Computed values

[r2SCAN+rVV10] InSbO2F4 (space group P2_1/c): density = 5.63 g/cm³, energy above competing phases = 40 meV/atom, cohesive energy = 4.11 eV/atom
[r2SCAN meta-GGA] Ni4Mn3ScTi8O24 (space group R3): formation energy = -2.73 eV/atom
[r2SCAN+rVV10] (111)-oriented NiAuAl surface (space group P4/nmm), without spin polarization: work function = 4.82 eV
[r2SCAN meta-GGA] Ni3Al2Si3 (space group Pmmn): formation energy = -0.52 eV/atom
[HSE06 hybrid DFT] Li2Cr2O7 (space group P-3): calculated band gap = 3.32 eV
[r2SCAN meta-GGA] half-Heusler TiPtGe: density = 9.97 g/cm³, energy above competing phases = -234 meV/atom, cohesive energy = 5.71 eV/atom
[HSE06 hybrid DFT] MgMoN2 (space group P-6m2): calculated least direct gap = 1.68 eV, calculated band gap with spin-orbit coupling = 0.74 eV
[HSE06 hybrid DFT] ScIn7O12 (space group C2/c): calculated band gap = 3.02 eV
[r2SCAN meta-GGA] (001)-oriented ThZr2N4 surface (space group Cmcm): surface energy = 1.55 J/m2
[r2SCAN+rVV10] (110)-oriented alpha-PbO2-type SnO2 surface (space group Pbcn): surface energy = 1.72 J/m2
[r2SCAN meta-GGA] B6O (space group R-3m): density = 2.62 g/cm³, energy above competing phases = -41 meV/atom, cohesive energy = 6.47 eV/atom; vs experimental value: density = 2.64 g/cm³ (B4C type, powder)
[r2SCAN meta-GGA] Ti8C2N5 (space group Immm): bulk modulus = 257 GPa
[r2SCAN meta-GGA] Ni2Ge2P (space group P2_1/m): volume = 14.5 Å³/atom
[r2SCAN meta-GGA] (001)-oriented Ga2Ir3Se4 surface (space group P2_1/c): surface energy = 0.84 J/m2
[r2SCAN+rVV10] Cs2K2Sr2Ti3Ta2O14F2 (space group Fmm2): formation energy = -3.21 eV/atom
[r2SCAN meta-GGA] monoclinic LiBO2: shear modulus = 36 GPa, Young's modulus = 91 GPa
[the study of a defect (r2SCAN+rVV10, against HSE06's band edges, with one trapped carrier's self-interaction removed)] LiZn2InTe4 (space group P2221), Sb on Te's site: defect's formation energy in mid-gap, under the growth that favours it = 0.97 eV
[r2SCAN+rVV10] CsRbGdLuO4 (space group P2/m): volume = 17.4 Å³/atom
[r2SCAN meta-GGA] K2Ca2(SO4)3 (space group P212121), (100) surface: surface energy = 0.56 J/m2
[HSE06 hybrid DFT] CsRbZn8Sb2Te6O32 (space group P-1): calculated band gap = 2.59 eV
[HSE06 hybrid DFT] LaIn3(BO3)4 (space group R-3): net magnetic moment = 0.00 μB/atom
[r2SCAN meta-GGA] (11-20)-oriented La3ZnAlO7 surface (space group P6_3) (remark: on (11−20), C next to La, H to La and O): barrier to splitting gaseous CH4 in r2SCAN = 0.68 eV, barrier to splitting adsorbed CH4 in r2SCAN = 0.94 eV, transition-state energy for splitting CH4 in r2SCAN = 0.68 eV
[r2SCAN meta-GGA] LiB3N (space group P-3m1), neutral nitrogen-site vacancy: change of the net moment by a vacancy = 1 μB
[HSE06 hybrid DFT] Na2TiGeO5 (space group P4/nmm): calculated band gap = 5.37 eV